Calculations on thermal atomic layer deposition of rhodium on Rh(111) from (1,3-butadiene)(cyclopentadienyl)rhodium with N2O as the co-reactant (doses: 10 Pa for 2 s then 100 Pa for 10 s, with 5 s purges) with a mean-field microkinetic model on RPBE//rev-vdW-DF2 (worse than guessing on published processes) (remark: this model missed its lab check; the precursor already loosens a ligand as it lands; the model has no sink for the precursor's carbon, so any that stays limits growth; self-limited growth, with solid C favoured) yield a net per-cycle Rh growth at 300 °C of 0.36 atoms/nm².